ordered In₀.₅Ga₀.₅Bi (space group Pmm2, orthorhombic), lattice parameters set to InGaSb₂ values / r²SCAN / N(E) within ~0.2 eV of E_F 0.369 states/eV per atom / mean Fermi speed 10.83 10⁵ m/s
MgPb₂S₅Sn₂ (space group R3m, rhombohedral), under 4 GPa pressure / PBEsol / N(E) within ~0.2 eV of E_F 0.042 states/eV per atom